DFT results

DFT (r2SCAN) run on amorphous InGaZnO4 of low density (5.24 g/cm³), 24 Ga atoms, defect-free, quenched sample 7 (remark: not checked against measurements; a learned potential made the glass) finished: initial-state Ga 1s core-electron binding energy (CEBE) relative to the mean of all Ga atoms, averaged across the 22 with bonds to 4 O = 0.02 eV